Simulation summary

We ran HSE06 on Li on Zn's site next to interstitial H in InGaZnO4 (space group P2/m) (Ga and Zn ordered in rows, charge +1, spin 1/2, about C1 symmetry, nucleus: H with 1 O at 0.99 Å and 1 Li at 1.82 Å, part of the defect, 3.1 Å from the atom with the most spin) and found that its A_iso(¹H) is 0.01 MHz, its ¹H anisotropic hyperfine constant b (A∥ = a + 2b) is 1.99 MHz and its N↑ − N↓ in the atom's Voronoi cell is -0.001 electrons.
When an N atom (in C8H18MoN2; bonded to C and Mo; accepting an H bond from O; one of 2 alike) of the adsorbed product of the step O-Mo(NtBu)2(NMe2)* + H → O-Mo(NtBu)2* + HNMe2 (earlier: Mo(NtBu)2(NMe2)2 binds at O-H and loses NMe2 as HNMe2) on α-cristobalite SiO2(101) surface with 4.9 single silanol groups per nm² (adsorbed at a surface density of 0.61 × 10¹⁴ per cm²) is calculated with r2SCAN ΔSCF on r2SCAN+rVV10 geometries (remark: its lab check passed, but had no case like this; the product may have lower forms), the E_B(N 1s) (adsorbate-free surface E_vac = 0, calibrated to one experimental line) is 402.83 eV.